Computed values

According to r²SCAN+rVV10, Ga2BiAs in I-42d has a volume per atom of 26.6 A^3/atom.
At the DFT-r2SCAN level, Ba8PtAu3 in C222 shows a volume per atom of 48.9 A^3/atom.
At the DFT-r2SCAN level, tetragonal Sc$_2$MgInC in P4/mmm shows a volume per atom of 18.3 A^3/atom.
At the DFT-r2SCAN level, cubic Y$_{12}$Ni$_6$Si in Im$\bar{3}$ shows a volume per atom of 23.7 A^3/atom.
According to r²SCAN+U, orthorhombic CsCaCrF$_6$ in Imma has a volume per atom of 17.3 A^3/atom.
At the r²SCAN+U+rVV10 level, orthorhombic NiBrCl in Pmn2$_1$ shows a volume per atom of 21.9 A^3/atom.
At the DFT-r2SCAN level, tetragonal La$_6$ScMg in P4/mmm shows a volume per atom of 34.6 A^3/atom.
At the r²SCAN+rVV10 level, tetragonal Rb$_2$TeCl$_2$F$_4$ in I4/mmm shows a volume per atom of 26.1 A^3/atom.
At the DFT-r2SCAN level, orthorhombic BiCuO$_2$ in Immm shows a volume per atom of 16.5 A^3/atom.
At the r²SCAN+rVV10 level, orthorhombic CsKHI$_3$ in Cmcm shows a volume per atom of 43.7 A^3/atom.
At the DFT-r2SCAN level, orthorhombic Hf$_2$AlSi$_2$ in Immm shows a volume per atom of 16.6 A^3/atom.
According to DFT-r2SCAN, monoclinic NiCu$_4$Au in C2/m has a volume per atom of 12.3 A^3/atom.
According to DFT-r2SCAN, orthorhombic Sn$_3$O$_4$ in Pbam has a volume per atom of 16.5 A^3/atom.
According to r²SCAN+U, monoclinic Ba$_2$Cu$_2$RhO$_6$ in C2/m has a volume per atom of 14.2 A^3/atom.
At the DFT-r2SCAN level, cubic LaScIr$_4$ in F$\bar{4}$3m shows a volume per atom of 17.9 A^3/atom.
At the r²SCAN+rVV10 level, monoclinic Ba$_2$VSe$_4$ in P2$_1$/m shows a volume per atom of 30.1 A^3/atom.